Simulation summary

| Formula | Case | Functional | Remark | Vacuum-level shift ΔE_vac from the unmodified surface, with the slab-interior potential as reference [eV] |
|---|---|---|---|---|
| Ge(100) slab with Cl surface coverage of 9.4 atoms per square nanometre, built from the bare p(2×2) surface with buckled dimers | 1.28 nm² cell | r2SCAN+rVV10 | a rebuilt layer, which a real surface needn't reach; this method missed its lab check on level shifts | 1.46 |
| hexagonal 4H-SiC(11-20), initially bare, with O adsorbed at 22.4 per nm² | 1.07 nm² cell | r2SCAN+rVV10 | a lower structure may exist; a rebuilt layer, which a real surface needn't reach; this method missed its lab check on level shifts | 1.47 |
| initially clean (1-102) facet of α-phase Al2O3 with HBr adsorbed to a surface density of 8.2 × 10¹⁴ molecules/cm² | 1.22 nm² cell | HSE06//r2SCAN+rVV10 | a rebuilt layer, which a real surface needn't reach | 2.92 |
| AlN(0001) surface precovered with 3/4 ML OH and 1/4 ML H2O atop Al, with 2.0 HCl per nm² then adsorbed | 1.00 nm² cell | RPBE//r2SCAN+rVV10 | a rebuilt layer, which a real surface needn't reach; the polar slab has an unscreened field; the starting surface has a lower form | 1.28 |
| diamond(111), with one H on each top C atom, after adsorbing 1.1 O per nm² | 0.88 nm² cell | rev-vdW-DF2//r2SCAN+rVV10 | r2SCAN+rVV10 missed its lab check on level shifts | 0.12 |